* Al_6 adsorbed on TMS-functionalized α-cristobalite SiO$_2$(101) (2.4 O-TMS and 2.4 OH groups per nm²), lowest form found, unreacted with the surface: rev-vdW-DF2 (remark: the same calculation in r2SCAN+rVV10 missed its lab check; may include a change of the surface itself; an atom lies within the surface; rests on an intact structure that is metastable against reacting with the surface) energy per atom relative to the bulk metal 1.37 eV, per-atom atomisation energy of the adsorbed cluster into gas-phase atoms, leaving the clean slab 1.97 eV, reaction energy for dissociation into adsorbed fragments of 4 and 2 atoms 2.88 eV, reaction energy for dissociation into adsorbed fragments of 3 and 3 atoms 3.04 eV